First-principles data

Q: What does r²SCAN+D3(BJ) give for Sr3Al2As4 (C2/c) (at 1.5 GPa)?
A: The softest optical mode frequency at q = 0 (negative if unstable) is 61.40 1/cm, the mean electronic dielectric constant ε_∞ is 8.073 and the direction-averaged n(0) is 2.841.

Q: What does r2SCAN meta-GGA give for MgY₃N (Pm3̄m) (ε_biax = +3% in the (001) plane, all other strains zero)?
A: The softest optical mode frequency at q = 0 (negative if unstable) is 115.7 1/cm.

Q: What does DFT (PBEsol) give for Cd₂HgS₂Te (P3m1)?
A: The softest optical mode frequency at q = 0 (negative if unstable) is 21.30 1/cm.

Task: estimate the DFT-LDA result for Zn₄SeTe₃ (P4/mmm).
Answer: softest optical mode frequency at q = 0 (negative if unstable) -73.01 1/cm

Task: estimate the MACE-MPA-0 (machine-learned potential) result for Fe3CoNi2 (P4/mmm).
Answer: softest optical mode frequency at q = 0 (negative if unstable) 91.81 1/cm

Q: What does DFT (PBEsol) give for Ag₂TiCrS₄ (P2/m)?
A: The softest optical mode frequency at q = 0 (negative if unstable) is -63.80 1/cm.

Q: What does MACE-MPA-0+D3(BJ) (machine-learned potential) give for Cd₄SnTe₅ (Imm2) (remark: doubtful: it relaxed to a cell whose proportions differ from the given one's by over 8%)?
A: The softest optical mode frequency at q = 0 (negative if unstable) is 12.94 1/cm.

Task: estimate the DFT (PBEsol) result for pyrite-type PtAs₂.
Answer: softest optical mode frequency at q = 0 (negative if unstable) 101.1 1/cm, direction-averaged lattice contribution to the thermal conductivity at room temperature 29.11 W m-1 K-1 and directionally averaged lattice thermal conductivity at room temperature without isotope scattering 29.27 W m-1 K-1
Experiment gives PtAs2 (Pa-3) a thermal conductivity of 40 W/(m K) (300 K).

Task: estimate the DFT (PBEsol) result for SnPb₂SiO₈ (Immm).
Answer: softest optical mode frequency at q = 0 (negative if unstable) 46.97 1/cm

Q: What does DFT (PBEsol) give for Li₂CdGeSe₂Te₂ (Fmm2) ((010) plane strained biaxially by -1%)?
A: The softest optical mode frequency at q = 0 (negative if unstable) is 36.43 1/cm.

Q: What does DFT (PBEsol) give for SnPbAuCl7 (P1)?
A: The softest optical mode frequency at q = 0 (negative if unstable) is 33.82 1/cm.

Task: estimate the GFN1-xTB (tight binding) result for SnSi₂Ge₂ (Cm) (at a pressure of 1.5 GPa).
Answer: softest optical mode frequency at q = 0 (negative if unstable) 39.62 1/cm